* TaMnPt2 intermetallic (Fmmm): DFT-HSE06 net moment 0.9 μB per atom
* dehydroxylated pyrophyllite (Al2Si4O11) (P-1), [010] axis strained uniaxially by +0.75%: r²SCAN+D3(BJ) (remark: without LO-TO splitting) top optical phonon 1136 cm⁻¹
* LaMn2SbAs (Cmcm): DFT-r2SCAN density of states within about 0.2 eV of the Fermi level 0.562 states/eV per atom, spin polarisation near the Fermi level -34.04 %, largest spin moment on one atom 4.109 μB
* Ni2CuAl5 intermetallic (Pm): BEEF-vdW density of states within about 0.2 eV of the Fermi level 0.368 states/eV per atom
* SnGe4SSe4 (R3m): DFT-PBEsol lattice constant a 3.941 Å, lattice constant c 49.63 Å, density 5.650 g/cm³, mean distance to the nearest neighbour 2.688 Å
* CuAgCdGeS3Se (P1): DFT-r2SCAN energy of formation -0.5 eV per atom
* Pb3STeSe (Cmcm): TASK hole mass (harmonic mean over directions) 0.176 m_e
* ordered Sn0.5Ge0.5S2 (Pc): DFT-r2SCAN mean distance from Sn to its 4 nearest neighbours 2.420 Å, mean distance from Ge to its 4 nearest neighbours 2.222 Å
* W2IrPt intermetallic (Cmmm): PET-OMat-S (machine-learned potential) lowest optical phonon at the zone centre (negative if imaginary) 71.80 cm⁻¹
* calcium palladium ruthenium germanide CaPdRuGe2 (I-4m2): PET-OMat-S (machine-learned potential) volume 19 Å³ per atom
* Pb4Zn2S3Se3 (C2/m), same cell size and shape as Pb4Sn2S3Se3: DFT (LDA) calculated smallest direct gap 0.628 eV
* Ga4N3As (P3m1): GFN1-xTB (tight binding) volume 16 Å³ per atom
* Ta6Nb intermetallic (R-3): DFT-PBEsol elastic constant C33 290.9 GPa, elastic constant C44 60.62 GPa, Poisson's ratio (Hill average) 0.358, longitudinal speed of sound in a polycrystal 4.274 km/s, transverse speed of sound in a polycrystal 2.007 km/s, elastic Debye temperature 258.5 K
* Rb6Cl2IBr3 (C2): MACE-MPA-0 (machine-learned potential) bulk modulus 12 GPa
* Zn2SnSiAs3P (P1): DFT-r2SCAN volume 23 Å³ per atom
* AgAlSiS4 (I-4): DFT-PBEsol lowest optical phonon at the zone centre (negative if imaginary) 64.84 cm⁻¹, mean electronic relative permittivity 5.731, long-wavelength refractive index (mean over directions) 2.394, birefringence (extraordinary less ordinary index) -0.002
* vanadium rhenium antimonide VReSb4 (Cm): PET-OMAD-S (machine-learned potential) (remark: without LO-TO splitting) top optical phonon 271 cm⁻¹
* niobium titanium carbide NbTi2C2 (R-3m): DFT-r2SCAN energy of formation -0.8 eV per atom
* Nb3Mo3CuAl intermetallic (R3): DFT-PBEsol bulk modulus 208 GPa
* In3BN2P2 (P-4m2), -0.75% equibiaxial strain in (001): DFT-PBEsol (remark: without LO-TO splitting) top optical phonon 640 cm⁻¹
* YBi3O2S4 (Cm): DFT-r2SCAN mean distance from Bi to its 2 nearest neighbours 2.353 Å, mean distance from Y to its 2 nearest neighbours 2.249 Å
* SnGe (Cm): DFT-r2SCAN (remark: without LO-TO splitting) top optical phonon 240 cm⁻¹
* InHf4N4 (I4/m): DFT-HSE06 density of states within about 0.2 eV of the Fermi level 0.303 states/eV per atom
* CoCuIn2 (Imm2): DFT-r2SCAN (remark: doubtful) energy of formation 0.2 eV per atom